When Ir₅GaAl₄ (space group P4/mmm) is calculated with HSE12s, the N(E) within ~0.2 eV of E_F is 0.180 states/eV per atom. We ran LDA on LaPt4Si (space group Cmmm) (on the lattice of LaNi4Si) and found that its N(E) within ~0.2 eV of E_F is 0.414 states/eV per atom. We ran r2SCAN on Sc₂TiIn (space group P4/mmm) (in the Sc₂ZrIn lattice) and found that its N(E) within ~0.2 eV of E_F is 1.137 states/eV per atom, its average Fermi velocity is 2.890 10⁵ m/s, its VRH shear modulus G is 33.55 GPa, its VRH Young's modulus is 84.39 GPa, its second-order elastic constant C11 is 107.0 GPa and its second-order elastic constant C12 is 14.88 GPa. When MoCo₄Al₅ (space group P4/mmm) (biaxial ε_∥ = +1.2%, (001) plane) is calculated with HSE03, the N(E) within ~0.2 eV of E_F is 0.346 states/eV per atom, the energy relative to the unstrained structure is 4.155 meV atom⁻¹ and the mean in-plane normal stress in the tension-positive convention is 4.589 GPa.